freestanding HfO₂ membrane with (101) faces and 4 cation layers, derived from the polar oIII polymorph (Pca2_1), c as polar axis, positive polar surface functionalized with OH⁻ and negative one with H⁺, areal density 1 per 36 Å² each by r2SCAN+rVV10 (remark: not checked against measurements) => surface energy (mean of both faces, relative to the crystal and free H2O at 0 K) 1.5 J/m², energy relative to the bulk monoclinic (P21/c) phase and free H2O at 0 K 906.5 meV per cation, energy of the crystal that it was cut from relative to the bulk monoclinic (P21/c) phase 44.8 meV per cation, energy change from the bare film (per pair of charges put on the faces, taking up H2O, negative if favorable) -3.077 eV
interstitial H in amorphous InGaZnO4 (cooled at 270 K/ps), 168-atom sample no. 6 by HSE06 + transition-state theory with r2SCAN prefactors (remark: a learned potential made the glass; the activation energy is too high, to judge by measurements) => log10 of the defect's diffusivity in cm²/s (at 300 °C, Fermi level at the conduction band minimum, with trapping at charge -1) -13.4